First-principles data

Within r²SCAN, YTiIr2Al [I-4m2] is found to have a wavelength of the dip in reflectivity of 390 nm and a dip reflectivity R_dip of 47 %. Heusler ScPd2Al [Fm-3m] was studied in r²SCAN, where its wavelength of the dip in reflectivity equals 550 nm and its dip reflectivity R_dip equals 31 %.